Simulation summary

When Ag1 Al2 La1 Pd1 (Cmme, #67) is calculated with r2SCAN meta-GGA, the lattice constant a is 6.264 Å, the lattice constant b is 6.280 Å and the lattice constant c is 10.48 Å.

We ran DFT (PBEsol) on Lu incorporated on the Sn sublattice in Cu2ZnSnS4 (copper zinc tin sulphide) (I-4, #82) (1 in every 4 substituted) and found that its substitution energy is -2.71 eV.

When the (110) surface of MnFe2Ni3 (Amm2) (6.1 Å film) is calculated with HSE06 hybrid DFT, the theoretical band gap is 0.00 eV.

We ran r2SCAN meta-GGA on Bi incorporated on the Te sublattice in Ag1 F1 Sr1 Te1 (P4/nmm, #129) (1 in every 8 substituted) and found that its substitution energy is 1.84 eV.

When Ba1 Po4 Sr3 (Pm-3m, #221) is calculated with PBEsol+D3, the hole mass (harmonic mean over directions) is 0.232 m_e, the shear modulus (Hill average) is 20.94 GPa, the Young's modulus (Hill average) is 52.73 GPa, the highest zone-centre vibration of the computed cell is 123.1 cm⁻¹, the energy of mixing from BaPo and SrPo in the Fm-3m structure is 17.25 meV/atom and the Poisson's ratio (Hill average) is 0.259.

We ran r2SCAN meta-GGA on the (001) surface plane of Pd1 Sb1 Zr1 (Pnma, #62) (4.0 Å thin film) and found that its theoretical band gap is 0.00 eV.

When Ag2 Al1 (Fmmm, #69) is calculated with DFT (PBEsol), the lattice constant a is 4.597 Å, the lattice constant b is 4.603 Å, the density is 8.411 g/cm³, the mean distance to the nearest neighbour is 2.711 Å and the mean distance from Ag to its 14 nearest neighbours is 2.940 Å. Experimentally, Ag2 Al1 (Mg type (hP2), P63/mmc) has a density of 8.12 g/cm³.

When the (001) surface plane of Ca2 Mg1 O3 (Immm, #71) (9.8 Å thin film) is calculated with rMS-RPBEl, the electron affinity is 0.93 eV.

We ran DFT (PBEsol) on Ru incorporated on the Ir sublattice (site 1 of 3) in Ga3 In1 Ir4 La2 (P-4m2, #115) (5% Ru doping) and found that its density of states within about 0.4 eV of the Fermi level is 0.489 states/eV per atom.

We ran rVV10 on a neutral S vacancy (site 2 of 3) in In1 S6 Ti3 (P-3m1, #164) (cell size N_atoms = 30) and found that its density of states within about 0.4 eV of the Fermi level is 0.582 states/eV per atom.

We ran rMS-RPBEl on Sn incorporated on the Al sublattice in Ag1 Al3 Ti2 (R-3m, #166) (1 in every 12 substituted) and found that its density of states within about 0.4 eV of the Fermi level is 0.620 states/eV per atom, its spin polarisation near the Fermi level is -26.50 %, its net spin moment of the cell is 5.579 μB and its largest spin moment on one atom is 0.601 μB.

We ran r2SCAN meta-GGA on Mo incorporated on the Cr sublattice in Cr4 Hf1 Zr1 (F-43m, #216) (1 in every 16 substituted) and found that its lattice constant a is 7.114 Å, its mean distance from the doped site to its 6 nearest neighbours is 2.566 Å and its change in volume per atom is 1.401 %.

When SrInBF6 (P1) is calculated with rVV10 (remark: doubtful), the hole mass (harmonic mean over directions) is 2.861 m_e.

When the (001) surface plane of Ag1 Au1 (Pmma, #51) (10.0 Å thin film) is calculated with r2SCAN+SOC, the surface energy is 0.91 J/m2.

We ran SOGGA11-X on Ge3 Si3 Sn2 (Amm2, #38) and found that its theoretical widest gap near the Fermi level is 1.831 eV and its theoretical gap between filled and empty levels is 1.831 eV.

We ran vdW-DF-C09 on Ag incorporated on the Mg sublattice in Au1 Ga1 Mg2 Sr1 (I4mm, #107) (1 in every 10 substituted) (remark: doubtful: it includes the strain energy of another functional's geometry) and found that its substitution energy is 0.26 eV.